Calculated properties

* CuPd(110) on GaPO4(01−12) (berlinite structure): r2SCAN+rVV10 with HSE06 band edges electron barrier 2.82 eV
* Mo3Ga/H-terminated diamond(111) interface: r2SCAN with HSE06 band edges (remark: this method failed its lab check) electron barrier 4.74 eV, hole barrier 0.56 eV
* Pm-3m SrTl(111) contact to R-3c Ga2O3(0001): r2SCAN+rVV10 with HSE06 band edges (remark: this method failed a lab check: a barrier's change between two metals on one substrate) electron barrier 0.69 eV, hole barrier 3.94 eV
* TiSi on ZnS(110): r2SCAN with HSE06 band edges (remark: this method failed a lab check: a barrier's change between two contacts on one III–V crystal; this method failed a lab check: a barrier's change between two nitrides or other such compounds on Si or Ge) electron barrier 1.36 eV, hole barrier 2.00 eV
* TiPt3/ZnO(0001) interface: r2SCAN with HSE06 band edges (remark: this method failed its lab check) electron barrier -0.46 eV, hole barrier 2.96 eV
* LiYF4(112) covered by In(101): r2SCAN+rVV10 with HSE06 band edges electron barrier 3.53 eV
* LaC2/SiGe(001) interface: r2SCAN with HSE06 band edges (remark: this method failed its lab check) electron barrier 0.42 eV, hole barrier 0.61 eV
* ZrAl3/6H-SiC(0001) interface: r2SCAN with HSE06 band edges (remark: this method failed its lab check) electron barrier 0.81 eV, hole barrier 2.10 eV
* P63/mmc Pm(0001) contact to Imma Ca3GeO(121): r2SCAN+rVV10 with HSE06 band edges (remark: this method failed a lab check: a barrier's change between two metals on one substrate; 4f levels left out) electron barrier 0.44 eV, hole barrier 0.17 eV
* I4/mcm Ni2B(101) on P-4m2 InGaP2(001) [zincblende (100)]: r2SCAN+rVV10 with HSE06 band edges (remark: this method failed a lab check: a barrier's change between two metals on one substrate) electron barrier 1.11 eV, hole barrier 0.67 eV
* Nb5Si3/GaAs(001) interface: r2SCAN with HSE06 band edges (remark: this method failed its lab check) electron barrier 0.17 eV, hole barrier 1.06 eV
* Ca/AlAs(110) interface: r2SCAN with HSE06 band edges (remark: this method failed a lab check: a barrier's change between two contacts on one III–V crystal; this method failed a lab check: a barrier's change between two nitrides or other such compounds on Si or Ge) electron barrier 0.47 eV, hole barrier 1.52 eV